Computed values

According to r2SCAN+rVV10, C₁₆H₁₂O₅S in P-1, no. 2 has an electrons per atom (filled shells, C 2p) of 2.7, a band centre from the valence band top (filled shells, C 2p) of -5.63 eV, an electrons per atom (filled shells, H 1s) of 0.7, a band centre from the valence band top (filled shells, H 1s) of -6.32 eV, an electrons per atom (filled shells, O 2p) of 4.4 and a band centre from the valence band top (filled shells, O 2p) of -5.05 eV.
According to DFT (r2SCAN), BaPd₂SnSb in P4/nmm, no. 129 has an electrons per atom (filled shells, Ba 5p) of 6.0, a band centre from the Fermi level (filled shells, Ba 5p) of -13.36 eV, an electrons per atom (filled shells, Pd 4d) of 9.4, a band centre from the Fermi level (filled shells, Pd 4d) of -3.10 eV, an electrons per atom (filled shells, Sn 5s) of 1.5 and a band centre from the Fermi level (filled shells, Sn 5s) of -7.29 eV.
At the DFT (r2SCAN) level, Cd₂UOsO₈ in Cmmm, no. 65 shows an electrons per atom (filled shells, Cd 4d) of 9.9, a band centre from the valence band top (filled shells, Cd 4d) of -7.80 eV, an electrons per atom (filled shells, U 6d) of 1.6, a band centre from the valence band top (filled shells, U 6d) of -4.87 eV, an electrons per atom (filled shells, U 5f) of 2.5 and a band centre from the valence band top (filled shells, U 5f) of -3.21 eV.
At the DFT (r2SCAN) level, Ni₅Rh₆Ir in Cmmm, no. 65 shows an electrons per atom (filled shells, Ni 3d) of 8.7, a band centre from the Fermi level (filled shells, Ni 3d) of -2.26 eV, an electrons per atom (filled shells, Rh 4d) of 8.3, a band centre from the Fermi level (filled shells, Rh 4d) of -3.06 eV, an electrons per atom (filled shells, Ir 5d) of 7.8 and a band centre from the Fermi level (filled shells, Ir 5d) of -3.75 eV.
According to r2SCAN+rVV10, Na₃PaGe₂Se₆ in C2/m, no. 12 has an electrons per atom (filled shells, Se 4p) of 4.6 and a band centre from the valence band top (filled shells, Se 4p) of -2.21 eV.
At the DFT (r2SCAN) level, Sr₂Cu₃ZnGe₄ in P-4m2, no. 115 shows an electrons per atom (filled shells, Cu 3d) of 9.7, a band centre from the Fermi level (filled shells, Cu 3d) of -3.30 eV, an electrons per atom (filled shells, Zn 3d) of 10, a band centre from the Fermi level (filled shells, Zn 3d) of -7.44 eV, an electrons per atom (filled shells, Ge 4s) of 1.6 and a band centre from the Fermi level (filled shells, Ge 4s) of -8.43 eV.
At the DFT (r2SCAN) level, La₁₄YZr in P4/mmm, no. 123 shows an electrons per atom (filled shells, Zr 4d) of 2.8 and a band centre from the Fermi level (filled shells, Zr 4d) of -0.82 eV.
At the DFT (r2SCAN) level, Sr₂Rh₄IrSb₃ in P-4m2, no. 115 shows an electrons per atom (filled shells, Rh 4d) of 8.5, a band centre from the Fermi level (filled shells, Rh 4d) of -2.81 eV, an electrons per atom (filled shells, Ir 5d) of 8.1, a band centre from the Fermi level (filled shells, Ir 5d) of -2.75 eV, an electrons per atom (filled shells, Sb 5s) of 1.6 and a band centre from the Fermi level (filled shells, Sb 5s) of -10.30 eV.
According to DFT (r2SCAN), Sc2Ni2Zn3 in C2/m has an electrons per atom (filled shells, Sc 3d) of 2.1, a band centre from the Fermi level (filled shells, Sc 3d) of -2.02 eV, an electrons per atom (filled shells, Ni 3d) of 9.0, a band centre from the Fermi level (filled shells, Ni 3d) of -2.04 eV, an electrons per atom (filled shells, Zn 3d) of 9.9 and a band centre from the Fermi level (filled shells, Zn 3d) of -7.41 eV.
At the DFT (r2SCAN) level, SrNiZn₃ in Cmcm, no. 63 shows an electrons per atom (filled shells, Ni 3d) of 9.1, a band centre from the Fermi level (filled shells, Ni 3d) of -1.73 eV, an electrons per atom (filled shells, Zn 3d) of 10 and a band centre from the Fermi level (filled shells, Zn 3d) of -7.44 eV.
According to DFT (r2SCAN), Ti₂Fe₂Ni₂GaAl in P-4m2, no. 115 has an electrons per atom (filled shells, Ga 4s) of 1.2, a band centre from the Fermi level (filled shells, Ga 4s) of -7.60 eV, an electrons per atom (filled shells, Ga 4p) of 2.8, a band centre from the Fermi level (filled shells, Ga 4p) of -3.49 eV, an electrons per atom (filled shells, Al 3p) of 2.7 and a band centre from the Fermi level (filled shells, Al 3p) of -3.37 eV.
According to r2SCAN+rVV10, Tl₃UGe₂Se₆ in C2/m, no. 12 has an electrons per atom (filled shells, Ge 4s) of 1.9, a band centre from the valence band top (filled shells, Ge 4s) of -6.25 eV, an electrons per atom (filled shells, Ge 4p) of 1.8, an electrons per atom (filled shells, Se 4p) of 4.3 and a band centre from the valence band top (filled shells, Se 4p) of -2.19 eV.
At the r2SCAN+rVV10 level, Rb₄Ce₃PaS₈ in R-3m, no. 166 shows an electrons per atom (filled shells, Pa 5f) of 1.9, a band centre from the Fermi level (filled shells, Pa 5f) of -1.34 eV, an electrons per atom (filled shells, S 3p) of 4.8 and a band centre from the Fermi level (filled shells, S 3p) of -4.03 eV.
At the DFT (r2SCAN) level, EuCo₂Si₂ in I4/mmm, no. 139 shows an electrons per atom (filled shells, Si 3p) of 2.8 and a band centre from the Fermi level (filled shells, Si 3p) of -3.43 eV.
At the r2SCAN+rVV10 level, SnSbSe₃ in R3m, no. 160 shows an electrons per atom (filled shells, Sn 5s) of 1.6, a band centre from the Fermi level (filled shells, Sn 5s) of -6.57 eV, an electrons per atom (filled shells, Sn 5p) of 1.9, an electrons per atom (filled shells, Sb 5s) of 1.9, a band centre from the Fermi level (filled shells, Sb 5s) of -8.80 eV and an electrons per atom (filled shells, Sb 5p) of 2.5.
According to r2SCAN+U+rVV10, Tl₆MnI₈ in P-31m, no. 162 has an electrons per atom (filled shells, Tl 6s) of 1.9, a band centre from the valence band top (filled shells, Tl 6s) of -4.06 eV, an electrons per atom (filled shells, Tl 6p) of 1.0, an electrons per atom (filled shells, Mn 3d) of 5.3, a band centre from the valence band top (filled shells, Mn 3d) of -3.89 eV and an electrons per atom (filled shells, I 5p) of 5.3.
At the r2SCAN+rVV10 level, LaCoIn2Te in P4/mmm shows an electrons per atom (filled shells, La 5d) of 2.3, a band centre from the Fermi level (filled shells, La 5d) of -2.64 eV, an electrons per atom (filled shells, La 4f) of 0.3, a band centre from the Fermi level (filled shells, La 4f) of -1.16 eV, an electrons per atom (filled shells, Co 3d) of 8.0 and a band centre from the Fermi level (filled shells, Co 3d) of -1.41 eV.
At the r2SCAN+rVV10 level, CsHg₂Br₄ in P1, no. 1 shows an electrons per atom (filled shells, Cs 5p) of 6.0, a band centre from the valence band top (filled shells, Cs 5p) of -7.19 eV, an electrons per atom (filled shells, Hg 5d) of 10, a band centre from the valence band top (filled shells, Hg 5d) of -5.69 eV, an electrons per atom (filled shells, Br 4p) of 5.6 and a band centre from the valence band top (filled shells, Br 4p) of -1.57 eV.
At the DFT (r2SCAN) level, LaMg5Rh2 in Immm shows an electrons per atom (filled shells, La 5d) of 2.4, a band centre from the Fermi level (filled shells, La 5d) of -2.04 eV, an electrons per atom (filled shells, La 4f) of 0.2, a band centre from the Fermi level (filled shells, La 4f) of -1.54 eV, an electrons per atom (filled shells, Rh 4d) of 8.9 and a band centre from the Fermi level (filled shells, Rh 4d) of -2.24 eV.
At the r2SCAN+U+rVV10 level, TlCuNpBr6 in P-31c shows an electrons per atom (filled shells, Np 5f) of 3.9, a band centre from the valence band top (filled shells, Np 5f) of -1.42 eV, an electrons per atom (filled shells, Br 4p) of 5.3 and a band centre from the valence band top (filled shells, Br 4p) of -2.70 eV.
According to DFT (r2SCAN), SrAu₄Al₄ in I4/m, no. 87 has an electrons per atom (filled shells, Au 5d) of 9.6, a band centre from the Fermi level (filled shells, Au 5d) of -5.82 eV, an electrons per atom (filled shells, Al 3p) of 2.5 and a band centre from the Fermi level (filled shells, Al 3p) of -4.11 eV.
At the DFT (r2SCAN) level, La₂ZnSi in P2₁/m, no. 11 shows an electrons per atom (filled shells, La 5d) of 2.3, a band centre from the Fermi level (filled shells, La 5d) of -1.50 eV, an electrons per atom (filled shells, La 4f) of 0.1, a band centre from the Fermi level (filled shells, La 4f) of -1.18 eV, an electrons per atom (filled shells, Zn 3d) of 9.9 and a band centre from the Fermi level (filled shells, Zn 3d) of -7.17 eV.
According to DFT (r2SCAN), SrLa2ZnO5 in I4/mcm has an electrons per atom (filled shells, O 2p) of 5.0 and a band centre from the valence band top (filled shells, O 2p) of -1.72 eV.
According to DFT (r2SCAN), PtGaSb in F-43m has an electrons per atom (filled shells, Pt 5d) of 9.0, a band centre from the Fermi level (filled shells, Pt 5d) of -4.37 eV, an electrons per atom (filled shells, Ga 4s) of 1.3, a band centre from the Fermi level (filled shells, Ga 4s) of -6.58 eV, an electrons per atom (filled shells, Ga 4p) of 2.0 and a band centre from the Fermi level (filled shells, Ga 4p) of -4.67 eV.
According to r2SCAN+U, La3CoO7 in Cmcm has an electrons per atom (filled shells, O 2p) of 4.7 and a band centre from the Fermi level (filled shells, O 2p) of -1.81 eV.
At the r2SCAN+U level, Mn-I boracite (Mn₃B₇O₁₃I) in F-43c, no. 219 shows an electrons per atom (filled shells, Mn 3d) of 5.2, a band centre from the valence band top (filled shells, Mn 3d) of -2.55 eV, an electrons per atom (filled shells, B 2p) of 1.1, a band centre from the valence band top (filled shells, B 2p) of -6.77 eV, an electrons per atom (filled shells, O 2p) of 5.0 and a band centre from the valence band top (filled shells, O 2p) of -4.55 eV.
At the DFT (r2SCAN) level, LuNiGe₃ in Cmmm, no. 65 shows an electrons per atom (filled shells, Lu 5d) of 2.3, a band centre from the Fermi level (filled shells, Lu 5d) of -3.28 eV, an electrons per atom (filled shells, Lu 4f) of 14, a band centre from the Fermi level (filled shells, Lu 4f) of -5.43 eV, an electrons per atom (filled shells, Ni 3d) of 8.9 and a band centre from the Fermi level (filled shells, Ni 3d) of -2.77 eV.
At the r2SCAN+rVV10 level, Tl₂TeCl₆ in Fm-3m, no. 225 shows an electrons per atom (filled shells, Cl 3p) of 5.4 and a band centre from the valence band top (filled shells, Cl 3p) of -2.33 eV.
According to DFT (r2SCAN), Ca₃Ni₇Al₂ in R-3m, no. 166 has an electrons per atom (filled shells, Ni 3d) of 9.0, a band centre from the Fermi level (filled shells, Ni 3d) of -1.73 eV, an electrons per atom (filled shells, Al 3p) of 2.5 and a band centre from the Fermi level (filled shells, Al 3p) of -3.50 eV.
At the DFT (r2SCAN) level, Ni₅PdTe₈ in F-43m, no. 216 shows an electrons per atom (filled shells, Te 5p) of 4.2 and a band centre from the Fermi level (filled shells, Te 5p) of -3.84 eV.
According to DFT (r2SCAN), LiLuPdSi in F-43m, no. 216 has an electrons per atom (filled shells, Lu 5d) of 2.4, a band centre from the valence band top (filled shells, Lu 5d) of -2.80 eV, an electrons per atom (filled shells, Lu 4f) of 14, a band centre from the valence band top (filled shells, Lu 4f) of -4.86 eV, an electrons per atom (filled shells, Pd 4d) of 9.2 and a band centre from the valence band top (filled shells, Pd 4d) of -3.96 eV.
At the DFT (r2SCAN) level, Ni₃Zn₂Ga in P-3m1, no. 164 shows an electrons per atom (filled shells, Ga 4p) of 3.0 and a band centre from the Fermi level (filled shells, Ga 4p) of -4.32 eV.